Relaxed structures from a DFT study of these cases:
- RuO4 adsorbed on a full inhibitor layer of butyltrihydroxysilane (bound by Si(nBu)(OH)3 → SiC4H11O3* + ½ H2; 5.6 per nm²) on bare TiN(100)
- the reaction [C4H10O3Si]H* + RuO4 → [C4H10O3Si]ORuO2(OH)* at a full inhibitor layer of butyltrihydroxysilane (bound by Si(nBu)(OH)3 → SiC4H11O3* + ½ H2; 5.6 per nm²) on bare TiN(100)
- the reaction RuO4 → RuO3* + O* at a full inhibitor layer of butyltrihydroxysilane (bound by Si(nBu)(OH)3 → SiC4H11O3* + ½ H2; 5.6 per nm²) on bare TiN(100)
- RuO4 adsorbed on a full inhibitor layer of butyltrihydroxysilane (bound by Si(nBu)(OH)3 → SiC4H11O3* + ½ H2; 5.6 per nm²), less one molecule per cell, on bare TiN(100)
- the reaction RuO4 → RuO3* + O* at a full inhibitor layer of butyltrihydroxysilane (bound by Si(nBu)(OH)3 → SiC4H11O3* + ½ H2; 5.6 per nm²), less one molecule per cell, on bare TiN(100)

They can include metastable forms and reference structures, such as a clean host or a free molecule. Learned potentials proposed many of the starting structures, and made any amorphous part.

A slab (C36H99N80O31RuSi9Ti80), relaxed in r2SCAN+rVV10 with the first 80 atoms held:
336
Lattice="13.3585 0 0 0 13.3585 0 0 0 27.5" pbc="T T F"
N 0 0 6
N 6.679 0 6
Ti 4.676 0.668 6
Ti 11.355 0.668 6
N 2.672 1.336 6
N 9.351 1.336 6
Ti 0.668 2.004 6
Ti 7.347 2.004 6
N 5.343 2.672 6
N 12.023 2.672 6
Ti 3.34 3.34 6
Ti 10.019 3.34 6
N 1.336 4.008 6
N 8.015 4.008 6
Ti 6.011 4.676 6
Ti 12.691 4.676 6
N 4.008 5.343 6
N 10.687 5.343 6
Ti 2.004 6.011 6
Ti 8.683 6.011 6
N 0 6.679 6
N 6.679 6.679 6
Ti 4.676 7.347 6
Ti 11.355 7.347 6
N 2.672 8.015 6
N 9.351 8.015 6
Ti 0.668 8.683 6
Ti 7.347 8.683 6
N 5.343 9.351 6
N 12.023 9.351 6
Ti 3.34 10.019 6
Ti 10.019 10.019 6
N 1.336 10.687 6
N 8.015 10.687 6
Ti 6.011 11.355 6
Ti 12.691 11.355 6
N 4.008 12.023 6
N 10.687 12.023 6
Ti 2.004 12.691 6
Ti 8.683 12.691 6
Ti 0 0 8.112
Ti 6.679 0 8.112
N 4.676 0.668 8.112
N 11.355 0.668 8.112
Ti 2.672 1.336 8.112
Ti 9.351 1.336 8.112
N 0.668 2.004 8.112
N 7.347 2.004 8.112
Ti 5.343 2.672 8.112
Ti 12.023 2.672 8.112
N 3.34 3.34 8.112
N 10.019 3.34 8.112
Ti 1.336 4.008 8.112
Ti 8.015 4.008 8.112
N 6.011 4.676 8.112
N 12.691 4.676 8.112
Ti 4.008 5.343 8.112
Ti 10.687 5.343 8.112
N 2.004 6.011 8.112
N 8.683 6.011 8.112
Ti 0 6.679 8.112
Ti 6.679 6.679 8.112
N 4.676 7.347 8.112
N 11.355 7.347 8.112
Ti 2.672 8.015 8.112
Ti 9.351 8.015 8.112
N 0.668 8.683 8.112
N 7.347 8.683 8.112
Ti 5.343 9.351 8.112
Ti 12.023 9.351 8.112
N 3.34 10.019 8.112
N 10.019 10.019 8.112
Ti 1.336 10.687 8.112
Ti 8.015 10.687 8.112
N 6.011 11.355 8.112
N 12.691 11.355 8.112
Ti 4.008 12.023 8.112
Ti 10.687 12.023 8.112
N 2.004 12.691 8.112
N 8.683 12.691 8.112
Ti 11.358 0.643 10.236
Ti 4.68 0.673 10.231
Ti 0.661 2.001 10.233
Ti 7.346 1.994 10.224
N 5.348 2.676 10.249
Ti 3.343 3.333 10.221
Ti 10.02 3.332 10.243
N 1.337 4.004 10.246
Ti 6.014 4.685 10.238
Ti 12.69 4.668 10.219
N 10.689 5.342 10.245
Ti 2.002 6.013 10.23
Ti 8.684 5.999 10.214
N 6.682 6.678 10.246
Ti 4.677 7.343 10.212
Ti 11.36 7.351 10.227
N 2.668 8.017 10.242
N 9.355 8.02 10.24
Ti 0.655 8.69 10.216
Ti 7.34 8.668 10.219
N 5.34 9.355 10.248
Ti 3.338 10.023 10.222
Ti 10.054 10.04 10.215
N 8.02 10.686 10.238
Ti 6.005 11.373 10.208
Ti 12.679 11.366 10.235
N 4.005 12.028 10.244
N 10.685 12.024 10.248
Ti 1.999 12.695 10.223
Ti 8.701 12.705 10.232
N 0.001 0 10.267
N 6.685 0.001 10.258
N 2.672 1.336 10.267
N 9.357 1.338 10.26
N 12.019 2.663 10.273
N 8.015 4.003 10.264
N 4.007 5.342 10.262
N 0 6.678 10.258
N 12.026 9.355 10.265
N 1.332 10.69 10.262
Ti 8.004 10.676 12.221
N 11.355 0.641 12.29
N 4.679 0.683 12.313
Ti 9.343 1.325 12.347
N 0.662 2.016 12.309
N 7.357 1.987 12.284
Ti 5.351 2.674 12.337
N 3.35 3.326 12.275
N 10.007 3.344 12.336
Ti 1.337 4.015 12.327
N 6.006 4.7 12.324
N 12.695 4.655 12.274
Ti 10.685 5.335 12.328
N 1.998 6.022 12.313
N 8.687 6.006 12.276
Ti 6.689 6.714 12.342
N 4.681 7.34 12.268
N 11.353 7.363 12.311
Ti 2.67 8.009 12.32
Ti 9.366 8.017 12.32
N 0.672 8.668 12.264
N 7.347 8.704 12.297
N 3.324 10.037 12.293
N 10.013 10.019 12.295
N 6.03 11.344 12.269
N 12.682 11.372 12.293
Ti 4.027 12.035 12.329
N 2.017 12.677 12.271
N 8.676 12.68 12.318
Ti 8.016 4.027 12.424
Ti 4.02 5.349 12.426
Ti 0 6.686 12.418
Ti 5.33 9.357 12.397
Ti 1.356 10.685 12.443
Ti 2.683 1.34 12.458
Ti 12.018 2.669 12.459
Ti 12.019 9.358 12.454
Ti 6.704 13.354 12.512
Ti 13.349 13.351 12.46
Ti 10.662 12.003 12.678
O 9.278 7.952 14.345
O 5.125 9.342 14.304
O 1.205 10.555 14.337
O 0.18 0.059 14.358
O 2.573 1.227 14.378
O 11.825 2.533 14.379
O 5.521 2.798 14.441
O 7.86 3.977 14.363
O 1.516 4.054 14.404
O 3.866 5.269 14.367
O 10.871 5.419 14.395
O 13.245 6.578 14.359
O 6.856 7.003 14.443
O 2.842 8.083 14.406
O 12.178 9.469 14.371
O 10.523 11.923 14.445
O 4.253 12.105 14.41
O 6.606 13.274 14.351
O 9.478 1.293 14.532
H 1.123 3.261 14.948
H 10.461 4.64 14.944
H 10.115 7.787 14.924
H 6.449 9.546 14.92
H 9.029 0.552 15.038
H 5.185 1.992 14.986
H 6.544 6.213 15
H 2.46 7.31 14.958
H 3.808 11.37 14.952
H 13.038 2.323 15.238
H 8.995 3.759 15.16
H 5.056 5.191 15.206
H 1.031 6.38 15.228
H 2.328 10.426 15.215
Si 1.283 0.809 15.295
H 3.785 1.013 15.274
Si 2.627 4.862 15.328
Si 11.989 6.222 15.317
Si 7.927 7.978 15.296
H 11.663 8.423 15.268
Si 3.941 8.93 15.317
O 7.387 9.506 15.27
Si 13.303 10.179 15.316
H 12.901 12.336 15.282
Si 10.594 2.201 15.389
Si 6.617 3.649 15.352
Si 5.407 12.873 15.354
O 0.558 2.233 15.734
O 9.858 3.632 15.709
O 5.916 5.08 15.747
O 4.658 0.926 15.785
O 1.889 6.259 15.775
O 11.265 7.62 15.752
O 3.178 10.307 15.776
O 12.823 11.599 15.946
Ru 9.699 11.426 16.101
O 8.503 12.698 16.116
H 8.614 6.065 16.53
O 9.621 9.783 16.488
H 3.434 2.926 16.578
H 12.743 4.277 16.597
H 4.812 7.024 16.557
H 0.534 8.129 16.577
H 6.502 11.112 16.616
H 2.155 12.287 16.584
H 7.432 1.774 16.719
C 3.14 3.946 16.846
C 12.464 5.306 16.846
C 4.51 8.041 16.827
C 0.389 9.185 16.816
C 5.721 11.841 16.849
C 1.879 13.316 16.834
H 11.775 0.658 16.872
C 7.156 2.818 16.915
C 8.388 7.093 16.857
C 11.229 1.592 17.005
H 4.797 11.273 17.004
H 11.737 11.951 17.046
H 2.826 0.45 17.085
H 9.353 7.522 17.138
H 5.436 8.546 17.132
H 1.37 9.548 17.138
H 8.101 3.316 17.162
H 4.068 4.428 17.173
H 0.04 5.775 17.176
H 11.996 2.336 17.256
O 10.836 12.05 17.44
H 1.234 3.427 17.749
H 2.589 7.568 17.718
H 11.762 9.035 17.703
H 10.565 4.791 17.759
H 6.557 6.54 17.872
H 0.051 12.842 17.903
H 9.479 0.751 17.963
H 5.355 2.293 18.001
C 2.167 3.921 18.032
C 11.48 5.33 18.02
C 3.546 7.999 18.022
C 12.774 9.327 17.997
C 6.242 2.917 18.142
C 7.502 7.036 18.099
H 6.958 13.144 18.059
C 1.014 13.316 18.096
C 10.266 1.475 18.189
H 11.182 6.363 18.228
C 6.048 12.546 18.166
H 5.883 3.947 18.252
H 1.903 4.947 18.312
H 12.712 10.378 18.298
H 0.794 0.987 18.402
H 9.773 2.44 18.356
H 7.257 8.053 18.43
H 3.332 9.022 18.355
H 5.239 13.239 18.43
H 4.349 6.182 18.833
H 3.064 2.195 18.941
H 8.479 5.293 18.866
H 0.009 7.462 18.882
H 1.958 11.564 18.894
H 12.47 3.715 19.021
H 7.136 10.938 19.079
C 2.77 3.21 19.238
C 8.197 6.289 19.23
C 4.103 7.192 19.188
C 13.212 8.501 19.199
C 1.697 12.573 19.24
H 11.548 0.134 19.252
H 7.412 1.524 19.287
C 12.096 4.714 19.271
H 5.396 10.825 19.273
C 6.237 11.531 19.29
C 6.96 2.51 19.425
C 10.988 1.048 19.463
H 3.698 3.718 19.522
H 9.139 6.796 19.465
H 5.05 7.633 19.515
H 0.83 8.857 19.545
H 2.649 13.066 19.477
H 7.795 3.199 19.597
H 12.981 5.295 19.557
H 11.726 1.811 19.738
H 11.233 8.169 20.013
H 2.197 6.644 20.071
H 0.915 2.61 20.193
H 10.254 4.035 20.191
H 6.419 5.631 20.279
C 12.206 8.545 20.34
H 13.259 11.947 20.276
C 1.837 3.143 20.438
C 11.14 4.621 20.45
C 3.147 7.097 20.368
H 9.344 13.352 20.381
H 5.215 1.804 20.501
C 7.356 6.152 20.489
C 0.831 12.481 20.488
C 10.044 0.796 20.628
C 6.054 2.489 20.647
H 12.057 9.57 20.691
C 6.337 12.165 20.67
H 7.148 12.895 20.714
H 1.559 4.144 20.777
H 10.803 5.611 20.765
H 2.924 8.086 20.775
H 0.561 0.116 20.854
H 9.458 1.686 20.873
H 5.64 3.479 20.854
H 7.105 7.13 20.906
H 5.412 12.69 20.923
H 3.569 6.492 21.174
H 12.531 7.942 21.191
H 2.308 2.625 21.277
H 11.615 4.14 21.308
H 7.885 5.587 21.26
H 1.342 11.953 21.296
H 6.519 11.418 21.444
H 10.588 0.497 21.526
H 6.597 2.164 21.537

A slab (C36H99N80O31RuSi9Ti80, net moment 0.9 μB), relaxed in r2SCAN+rVV10 with the first 80 atoms held:
336
Lattice="13.3585 0 0 0 13.3585 0 0 0 27.5" pbc="T T F"
N 0 0 6
N 6.679 0 6
Ti 4.676 0.668 6
Ti 11.355 0.668 6
N 2.672 1.336 6
N 9.351 1.336 6
Ti 0.668 2.004 6
Ti 7.347 2.004 6
N 5.343 2.672 6
N 12.023 2.672 6
Ti 3.34 3.34 6
Ti 10.019 3.34 6
N 1.336 4.008 6
N 8.015 4.008 6
Ti 6.011 4.676 6
Ti 12.691 4.676 6
N 4.008 5.343 6
N 10.687 5.343 6
Ti 2.004 6.011 6
Ti 8.683 6.011 6
N 0 6.679 6
N 6.679 6.679 6
Ti 4.676 7.347 6
Ti 11.355 7.347 6
N 2.672 8.015 6
N 9.351 8.015 6
Ti 0.668 8.683 6
Ti 7.347 8.683 6
N 5.343 9.351 6
N 12.023 9.351 6
Ti 3.34 10.019 6
Ti 10.019 10.019 6
N 1.336 10.687 6
N 8.015 10.687 6
Ti 6.011 11.355 6
Ti 12.691 11.355 6
N 4.008 12.023 6
N 10.687 12.023 6
Ti 2.004 12.691 6
Ti 8.683 12.691 6
Ti 0 0 8.112
Ti 6.679 0 8.112
N 4.676 0.668 8.112
N 11.355 0.668 8.112
Ti 2.672 1.336 8.112
Ti 9.351 1.336 8.112
N 0.668 2.004 8.112
N 7.347 2.004 8.112
Ti 5.343 2.672 8.112
Ti 12.023 2.672 8.112
N 3.34 3.34 8.112
N 10.019 3.34 8.112
Ti 1.336 4.008 8.112
Ti 8.015 4.008 8.112
N 6.011 4.676 8.112
N 12.691 4.676 8.112
Ti 4.008 5.343 8.112
Ti 10.687 5.343 8.112
N 2.004 6.011 8.112
N 8.683 6.011 8.112
Ti 0 6.679 8.112
Ti 6.679 6.679 8.112
N 4.676 7.347 8.112
N 11.355 7.347 8.112
Ti 2.672 8.015 8.112
Ti 9.351 8.015 8.112
N 0.668 8.683 8.112
N 7.347 8.683 8.112
Ti 5.343 9.351 8.112
Ti 12.023 9.351 8.112
N 3.34 10.019 8.112
N 10.019 10.019 8.112
Ti 1.336 10.687 8.112
Ti 8.015 10.687 8.112
N 6.011 11.355 8.112
N 12.691 11.355 8.112
Ti 4.008 12.023 8.112
Ti 10.687 12.023 8.112
N 2.004 12.691 8.112
N 8.683 12.691 8.112
N 0.004 0 10.242
Ti 4.687 0.671 10.24
Ti 11.369 0.689 10.211
N 9.354 1.338 10.239
Ti 0.67 2.007 10.237
Ti 7.346 2.001 10.224
N 5.345 2.676 10.249
Ti 3.341 3.334 10.225
Ti 10.013 3.338 10.239
N 1.337 4.009 10.247
Ti 6.011 4.684 10.241
Ti 12.688 4.663 10.225
N 10.687 5.343 10.249
Ti 2.001 6.015 10.237
Ti 8.683 6.008 10.222
Ti 4.677 7.348 10.219
Ti 11.363 7.348 10.23
N 2.67 8.018 10.249
N 9.35 8.009 10.243
Ti 0.658 8.686 10.221
Ti 7.333 8.67 10.222
Ti 3.332 10.025 10.236
Ti 10.037 9.992 10.205
N 8.019 10.686 10.236
Ti 12.716 11.344 10.217
Ti 6.001 11.362 10.213
N 10.688 12.023 10.234
Ti 2.012 12.696 10.224
Ti 8.661 12.716 10.216
N 6.677 0.002 10.262
N 2.675 1.335 10.271
N 12.021 2.674 10.269
N 8.013 4.007 10.266
N 4.006 5.344 10.267
N 0 6.675 10.265
N 6.68 6.677 10.25
N 12.025 9.35 10.255
N 5.339 9.355 10.259
N 1.342 10.688 10.264
N 4.008 12.027 10.25
Ti 8.02 10.686 12.22
Ti 10.684 12.012 12.207
Ti 13.353 0.01 12.326
N 11.353 0.639 12.282
N 4.684 0.681 12.334
Ti 9.354 1.317 12.31
N 0.659 2.011 12.329
N 7.358 1.986 12.281
Ti 5.344 2.669 12.337
N 3.346 3.325 12.28
N 10.005 3.341 12.335
Ti 1.329 4.005 12.332
N 6.004 4.697 12.328
N 12.69 4.654 12.283
Ti 10.682 5.333 12.335
N 1.994 6.025 12.319
N 8.684 6 12.284
Ti 6.687 6.703 12.347
N 4.681 7.344 12.277
N 11.347 7.356 12.313
Ti 2.669 8.025 12.331
Ti 9.36 8.029 12.334
N 0.671 8.676 12.279
N 7.349 8.708 12.315
N 3.324 10.041 12.316
N 10.014 10.032 12.314
N 6.039 11.347 12.276
N 12.674 11.371 12.291
Ti 4.03 12.034 12.344
N 2.013 12.68 12.282
N 8.699 12.673 12.332
Ti 8.017 4.017 12.429
Ti 4.014 5.352 12.432
Ti 13.356 6.683 12.432
Ti 5.349 9.359 12.434
Ti 12.011 9.354 12.432
Ti 2.675 1.331 12.458
Ti 12.003 2.654 12.452
Ti 1.329 10.705 12.457
Ti 6.719 13.355 12.495
O 5.174 9.339 14.338
O 12.132 9.433 14.348
O 0.12 0.059 14.405
O 2.526 1.19 14.392
O 11.796 2.472 14.396
O 5.497 2.777 14.423
O 7.86 3.93 14.376
O 1.508 4.07 14.411
O 3.859 5.275 14.375
O 10.851 5.396 14.422
O 13.216 6.574 14.37
O 6.848 6.926 14.447
O 9.248 7.944 14.378
O 2.843 8.109 14.408
O 1.109 10.696 14.385
O 4.32 12.097 14.42
O 6.709 13.282 14.393
O 9.496 1.208 14.494
H 8.766 0.704 14.89
H 10.094 7.786 14.937
H 12.91 12.732 14.933
H 5.14 1.976 14.967
H 1.109 3.288 14.953
H 10.466 4.611 14.953
H 6.508 6.133 14.99
H 2.457 7.337 14.961
H 3.849 11.372 14.969
H 6.524 9.474 15.111
H 13.006 2.337 15.232
H 8.992 3.706 15.19
H 5.037 5.139 15.213
H 1.013 6.402 15.23
H 11.66 8.403 15.241
H 2.308 10.461 15.229
Si 1.257 0.829 15.337
H 3.763 0.957 15.264
Si 6.603 3.599 15.346
Si 2.614 4.885 15.337
Si 11.968 6.215 15.341
Si 3.951 8.948 15.319
Si 13.166 10.276 15.281
Si 10.576 2.13 15.41
Si 7.92 7.824 15.365
Si 5.462 12.886 15.352
O 7.385 9.329 15.582
O 0.529 2.252 15.739
O 9.844 3.554 15.748
O 5.901 5.024 15.75
O 3.183 10.34 15.738
O 12.373 11.664 15.698
O 4.643 0.909 15.76
O 1.879 6.289 15.768
O 11.255 7.625 15.769
H 11.452 11.59 16.133
H 8.739 5.897 16.536
H 0.584 8.328 16.52
H 7.38 1.658 16.613
H 3.388 2.934 16.566
H 12.646 4.245 16.626
H 4.733 7.012 16.55
H 6.321 10.994 16.619
H 2.041 12.26 16.589
O 10.058 11.512 16.7
C 4.474 8.039 16.832
C 0.347 9.363 16.796
H 11.335 0.318 16.873
C 7.107 2.69 16.877
C 3.119 3.958 16.85
C 12.445 5.295 16.863
C 8.418 6.893 16.877
C 5.965 11.996 16.878
C 1.769 13.285 16.861
C 11.137 1.386 16.999
H 5.423 8.492 17.146
H 1.303 9.798 17.108
H 2.717 0.387 17.169
H 12.115 1.841 17.194
H 8.047 3.156 17.194
H 4.062 4.412 17.178
H 0.057 5.709 17.158
H 9.328 7.391 17.229
H 6.874 12.509 17.22
H 2.538 7.613 17.718
H 11.755 9.042 17.708
H 4.002 11.552 17.711
H 5.225 2.166 17.825
H 1.204 3.481 17.759
H 10.55 4.903 17.843
H 6.533 6.27 17.761
H 13.237 12.798 17.82
C 2.155 3.938 18.043
C 3.504 8.024 18.021
C 12.753 9.392 17.992
C 4.972 11.927 18.049
H 9.32 1.047 18.137
C 6.155 2.678 18.08
C 11.501 5.395 18.066
C 7.463 6.755 18.065
C 0.832 13.268 18.075
C 10.254 1.605 18.236
H 9.98 2.663 18.318
H 5.886 3.71 18.337
H 1.928 4.966 18.347
H 11.266 6.446 18.268
H 3.313 9.052 18.349
H 12.631 10.423 18.333
Ru 9.538 11.145 18.341
H 0.6 0.936 18.379
H 7.207 7.753 18.434
O 8.936 9.547 18.366
H 4.793 12.938 18.435
H 8.376 4.961 18.814
H 4.28 6.196 18.832
H 0.08 7.521 18.786
H 5.651 10.027 18.785
O 8.398 12.338 18.802
H 3 2.163 18.904
H 1.691 11.497 18.919
H 7.118 0.997 19.012
H 12.431 3.739 19.049
C 13.263 8.542 19.15
C 2.745 3.181 19.227
C 8.099 5.953 19.194
C 4.05 7.209 19.188
C 5.481 11.035 19.181
C 1.464 12.521 19.244
C 6.793 2.005 19.291
C 12.129 4.762 19.301
H 11.377 0.16 19.355
C 10.967 1.161 19.51
H 3.693 3.649 19.512
H 13.058 5.294 19.539
H 9.037 6.438 19.484
H 5.006 7.636 19.509
H 0.885 8.92 19.463
O 10.823 11.282 19.463
H 6.458 11.396 19.507
H 2.432 12.979 19.477
H 7.705 2.549 19.559
H 11.83 1.816 19.682
H 11.318 8.174 20.033
H 2.143 6.683 20.086
H 3.547 10.595 20.084
H 0.881 2.617 20.188
H 6.263 5.305 20.156
H 4.967 1.358 20.272
H 10.285 4.223 20.301
C 12.312 8.515 20.337
H 12.995 11.994 20.289
C 1.822 3.115 20.435
C 7.204 5.797 20.415
C 3.1 7.129 20.374
C 4.533 10.969 20.371
C 5.875 1.92 20.502
C 11.22 4.743 20.519
C 0.593 12.482 20.49
H 9.248 0.44 20.603
C 10.075 1.139 20.743
H 5.572 2.913 20.846
H 1.579 4.116 20.8
H 10.969 5.756 20.84
H 6.96 6.77 20.848
H 2.89 8.121 20.779
H 12.189 9.512 20.762
H 4.39 11.958 20.814
H 0.38 0.133 20.851
H 9.653 2.124 20.956
H 12.675 7.849 21.124
H 4.925 10.311 21.15
H 7.69 5.2 21.189
H 3.522 6.523 21.178
H 6.375 1.419 21.333
H 2.285 2.563 21.255
H 1.088 11.938 21.297
H 11.696 4.233 21.359
H 10.638 0.822 21.623
